DFT results

Calculations on a vacant O site with 2 N occupying 2 adjacent O sites, near the amorphous HfO2/amorphous SiO2 interface (0.3 Å from interface 1 on the amorphous HfO2 side) with r2SCAN (remark: one site in one model; involves a charge at which two N have bonded as N2 or its anion; the defect moves or rebonds away from this site; includes a wider rearrangement of the stack; an unsure charge correction; the same calculation in HSE06 missed its lab check) yield a trap energy E_T − E_V for the +4/0 transition, with respect to the a-HfO2 valence band of 1.43 eV.

Calculations on an O vacancy near the interface of amorphous HfO2 on amorphous Al2O3 (5.0 Å into the amorphous Al2O3 from interface 1) with HSE06 (remark: one site in one model; includes a wider rearrangement of the stack; a lower state of another sort isn't counted; an unsure charge correction; a lower structure may be missing; this method missed its lab check) yield a trap energy E_T − E_V for the +2/0 transition, with respect to the a-HfO2 valence band of 3.54 eV.